DFT results

1. tetragonal Au₄PtY₅ (101) (#123), 13.9-Å-thick slab: PBEsol surface energy 1.37 J/m2
2. Tl3CO3F (P63/m), B substituting for C, 1 in 4: r2SCAN+rVV10 (remark: doubtful: the moment doesn't fit the electron count, so bands are partly filled on this k-mesh) net spin magnetisation per cell 0.875 μ_B, largest local magnetic moment (spin contribution) 0.167 μ_B
3. trigonal Co₂Fe₃Ni₅ (#156): PBEsol length of lattice vector a 2.460 Å, c 20.17 Å
4. monoclinic Se₇Ta₂TeW₂ (#6), point defect Seᵢ⁰, 24-atom simulation cell: OFR2 density of states within about 0.4 eV of the Fermi energy 0.353 states/eV per atom
5. monoclinic Bi₅S₂SbTe₇ (#8), freestanding sheet, thickness 1 layer: HSE06+D3(BJ) calculated VBM–CBM gap 1.41 eV
6. NbCuAl (I4mm), (110) surface, 4.1 Å film: PBEsol density of states within about 0.2 eV of the Fermi energy 0.908 states/eV per atom
7. hexagonal BMg₃N₃, point defect Se(Mg) (3-fold site), substituted fraction x = 1/24: r2SCAN+rVV10 calculated widest DOS gap near the Fermi level EF 0.834 eV, calculated HOMO-LUMO energy gap ΔEHL 0.834 eV
8. tetragonal BiIn₃Te₄ (100) (#139), 12.5-Å-thick slab: PBEsol E_vac − EF 4.32 eV